Calculated properties

## reaction Ru(Cp)* + H* → Ru* + CpH* on Ru(0001)
rev-vdW-DF2 results
remark: the saddle is only one stage's, and another may be higher; DFT didn't follow the whole path
Ru-C distance in the transition state (breaking bond): 2.81 Å
C-H distance in the transition state (forming bond): 1.12 Å
magnitude of the transition state's imaginary frequency (rigid slab): 102 cm-1
net Bader charge on the adsorbate in the transition state: -0.38 e
zero-point correction to the forward barrier: 0.02 eV